crystal, system, theory, remark, ²H C_Q [MHz], electric field gradient asymmetry parameter
amorphous InGaZnO4 quenched at 3 K/ps, "H atom (neighbours Zn at 1.61 Å (which has 3 O), Zn at 1.92 Å (4 O); nearest O at 2.48 and 2.51 Å) at interstitial H (charge -1; as H on metal; nearest metals Zn at 1.6 Å, Zn at 1.9 Å, In at 2.5 Å, Zn at 2.7 Å and In at 2.8 Å)", r2SCAN meta-GGA, "such values missed their lab check, which had only other elements; a learned potential made the glass; usually not the lowest form at this charge; includes a lasting rearrangement of the glass", 0.055, 0.16